Computed values

formula, symmetry, case, functional, largest lasting moment of a d shell in the paramagnet [μB], largest instantaneous moment of a d shell [μB]
MnCo2InN, P4/mmm, "[001] axis strained by +1.6%, remaining dimensions unchanged", PBEsol+DMFT, 2.807, 3.132